First-principles data

1. anatase polymorph of TiO₂ with 1 Be and 2 Sb incorporated substitutionally at Ti sites for every 8 formula units, most stable of the configurations tested, unstressed P1 structure, axes as in ideal anatase with a ≤ b, single-domain constant-strain values at 0 K: PBEsol (remark: the same calculation in r2SCAN+rVV10 missed its lab check) secant permittivity along b between ±1 MV/cm 45.1, induced polarization along b at 1 MV/cm (stiffer sense) 3.48 μC/cm2, charged energy density for a b-axis field of 1 MV/cm with the dielectrically stiffer polarity 1.65 J/cm³, induced polarisation along the b axis at 1 MV/cm (softer polarity) 4.33 μC/cm2, energy storage density at 1 MV/cm along b, in the softer direction 2.15 J/cm³
2. anatase TiO2 with 2 Ga for Ti and 2 Cl for O in 8 formula units, lowest arrangement found, stress-free, space group P21, the ideal anatase cell's axes a ≤ b, single domain at 0 K and fixed strain: PBEsol (remark: the same calculation in r2SCAN+rVV10 missed its lab check; the anatase cell is probably only metastable) secant permittivity along b between ±1 MV/cm 31.6, induced polarization along b at 1 MV/cm (stiffer sense) 2.70 μC/cm2, charged energy density for a b-axis field of 1 MV/cm with the dielectrically stiffer polarity 1.34 J/cm³, induced polarisation along the b axis at 1 MV/cm (softer polarity) 2.72 μC/cm2, energy storage density at 1 MV/cm along b, in the softer direction 1.36 J/cm³
3. rutile TiO₂, (110) film strained 25% of the way to the lattice of MoO2, space group Imma, the ideal rutile cell's axes a ≤ b, single domain at 0 K and fixed strain: PBEsol (remark: the same calculation in r2SCAN+rVV10 missed its lab check; undoped rutile TiO2 comes out much too soft) effective dielectric constant perpendicular to the film plane over a ±1 MV/cm field range 155, induced OOP polarization at a bias field of 1 MV/cm 13.62 μC/cm2, out-of-plane energy storage density at 1 MV/cm 6.18 J/cm³
4. rutile TiO₂, (111) film clamped to the lattice of SnO2, space group Cc, the ideal rutile cell's axes a ≤ b, single domain at 0 K and fixed strain: r2SCAN+rVV10 with PBEsol's Born charges and ε∞ (remark: this method missed its lab check; the cell is polar, so this may be a frozen ferroelectric's response; undoped rutile TiO2 comes out much too soft) effective dielectric constant perpendicular to the film plane over a ±1 MV/cm field range 132, through-thickness polarization induced by a 1 MV/cm field (polarity with the weaker response) 9.79 μC/cm2, out-of-plane energy storage density at 1 MV/cm (stiffer polarity) 4.67 J/cm³
5. rutile-structured TiO₂ with 2 scandium substituted for titanium and 1 missing oxygen atom per 8 formula units, lowest arrangement found, (110) film clamped to the lattice of RuO2, space group Imm2, the ideal rutile cell's axes a ≤ b, single domain at 0 K and fixed strain: r2SCAN+rVV10 with PBEsol's Born charges and ε∞ (remark: this method missed its lab check; for one orientation of the dopants; undoped rutile TiO2 comes out much too soft) effective dielectric constant perpendicular to the film plane over a ±1 MV/cm field range 17.8, through-thickness polarization induced by a 1 MV/cm field (polarity with the weaker response) 1.48 μC/cm2, out-of-plane energy storage density at 1 MV/cm (stiffer polarity) 0.73 J/cm³
6. rutile TiO₂, (101) film at 0% biaxial strain, space group I212121, the ideal rutile cell's axes, single domain at 0 K and fixed strain: PBEsol (remark: the same calculation in r2SCAN+rVV10 missed its lab check; its symmetry isn't settled; undoped rutile TiO2 comes out much too soft) effective dielectric constant perpendicular to the film plane over a ±1 MV/cm field range 366, through-thickness polarization induced by a 1 MV/cm field (polarity with the weaker response) 32.21 μC/cm2, out-of-plane energy storage density at 1 MV/cm (stiffer polarity) 10.58 J/cm³
7. anatase TiO₂:Sc (2 Sc replacing Ti, 1 O vacancy, 12-formula-unit cell), most stable of the configurations tested, unstressed P1 structure, axes as in ideal anatase with a ≤ b, single-domain constant-strain values at 0 K: PBEsol (remark: the same calculation in r2SCAN+rVV10 missed its lab check; the field probably drives it into or near another form; the cell is polar, so this may be a frozen ferroelectric's response) secant permittivity along b between ±1 MV/cm 69.4, induced polarization along b at 1 MV/cm (stiffer sense) 3.12 μC/cm2, charged energy density for a b-axis field of 1 MV/cm with the dielectrically stiffer polarity 1.48 J/cm³, induced polarisation along the b axis at 1 MV/cm (softer polarity) 8.99 μC/cm2, energy storage density at 1 MV/cm along b, in the softer direction 5.71 J/cm³
8. anatase polymorph of TiO₂ with 1 Sc and 1 P incorporated substitutionally at Ti sites for every 8 formula units, single-domain Cm phase, lowest-energy configuration sampled, clamped at its stress-free lattice, 0 K, parent anatase axes ordered a ≤ b: PBEsol (remark: the same calculation in r2SCAN+rVV10 missed its lab check; the cell is polar, so this may be a frozen ferroelectric's response) secant permittivity along a between ±1 MV/cm 39.1, a-axis polarisation induced by a field of 1 MV/cm 3.38 μC/cm2, energy storage density at 1 MV/cm along the a axis 1.68 J/cm³